The reaction Sc* + 3 F* + H2O(g) → Sc vacancy + ScF2(OH)(g) + HF(g) at a top Sc atom (originally bonded to 5 F) on fivefold site on the (100) surface of ScF3 (1.62 nm² slab cell) was studied in ωB97M-V//r²SCAN+rVV10 (remark: r2SCAN+rVV10 missed its lab check on which materials etch; includes a rearrangement of the surface; the vacancy's form may be peculiar to r2SCAN+rVV10), where its overall reaction energy per atom removed equals 6.01 eV.
A complex of Si-site vanadium and a H interstitial defect in 4H-SiC (4H polytype, charge +1, spin 1/2, on the quasi-cubic site of Si, about C1 symmetry, nucleus: C with 3 Si at 1.86 Å and 1 V at 1.98 Å, 1.98 Å from the atom with the most spin) was studied in r²SCAN on HSE06 geometries, where its spin density integrated over the atom's Voronoi cell equals 0.031 electrons.
The Se-Ni pair (Se_Si–Ni_i) in Si (charge +1, spin 1/2, about Cs symmetry, nucleus: Si with 3 Si at 2.33 to 2.34 Å and 1 Se at 2.49 Å, with the most spin) was studied in hybrid DFT (HSE06) (remark: probably depends on the cell's size), where its spin density integrated over the atom's Voronoi cell equals 0.131 electrons, its net s-electron spin within the atom's projector augmented-wave sphere equals 0.004 electrons and its l = 1 component of the spin population in the atom's PAW sphere equals 0.047 electrons.
Within r²SCAN+rVV10, layered hexagonal (held flat) Al0.67Sc0.33N with Zn on 8.33% of the cation sites and O on 8.33% of the anion sites (stress-free, one quasi-random Al28Sc16Zn4N44O4 cell) (remark: not checked against measurements) is found to have an a of 3.427 Å and a c lattice parameter of 4.339 Å.
The band of the C-N stretch of N bonded to C and Mo (mixed with the Mo-N stretch of N bonded to C and Mo; the higher in wavenumber of 2 such; one mode per cell) at the reacting site after the step O-H* + Mo(NtBu)2(NMe2)2 → O-Mo(NtBu)2(NMe2)* + HNMe2 on Q³ α-cristobalite SiO2(101) surface (4.9 SiOH nm⁻²) (1.6 nm² per periodic cell) was studied in rev-vdW-DF2 (remark: such values missed their lab check in r2SCAN+rVV10; the product may have lower forms), where its harmonic frequency ω equals 1232 cm-1.
Within r²SCAN with half a core hole, an O atom (neighbours Zn at 1.96 Å (which has 5 O), Zn at 2.06 Å (4 O), In at 2.17 Å (5 O), In at 2.31 Å (5 O)) in a-In–Ga–Zn–O with cation ratio In:Ga:Zn = 2:1:3 (quenched, defect-free, sample ID 7, 1 eV broadening applied, energy calibrant: measured ZnO peak) (remark: such values missed their lab check; a learned potential made the glass) is found to have an onset energy of the oxygen K-edge NEXAFS spectrum at the 0.25 Mb level of 531.55 eV, an O K-edge absorption centroid position in the 528–548 eV window of 538.33 eV and an E_peak of the O K-edge absorption (single peak) of 535.4 eV.
a single Ag adatom on Pt(100) was studied in transition-state theory on r²SCAN+rVV10 (remark: this method missed its lab check on barriers; the prefactor is assumed, and may be tenfold off), where its site-exchange rate per path with a top-layer atom, 25 °C equals 0.0015 s⁻¹, its site-exchange rate per path with a top-layer atom, 100 °C equals 1.7 s⁻¹, its site-exchange rate per path with a top-layer atom, 250 °C equals 5200 s⁻¹ and its site-exchange rate per path with a top-layer atom, 400 °C equals 450000 s⁻¹.
Within hybrid DFT (HSE06), Sn on In's site next to a vacancy of In in CuAu-I ordered InGaAs2 (P-4m2) (an ordered alloy, in its lowest form at each charge) (remark: the spin is unsure; not checked against measurements) is found to have a ΔE_f (q = 0) at a hydrostatic volume change ΔV/V_0 = -1.5% of -141 meV, a ΔE_f (q = 0) at a hydrostatic volume change ΔV/V_0 = +1.5% of 117 meV, a strain-induced shift in formation energy under -2% in-plane biaxial strain on (001), charge state q = 0 of -386 meV, a strain-induced shift in formation energy under +2% in-plane biaxial strain on (001), charge state q = 0 of 241 meV, a ΔE_form (-1% strain, uniaxial stress ∥ [100] of tetragonal cell, q = 0, most stable orientation) of -106 meV and a ΔE_form (+1% strain, uniaxial stress ∥ [100] of tetragonal cell, q = 0, most stable orientation) of 43 meV.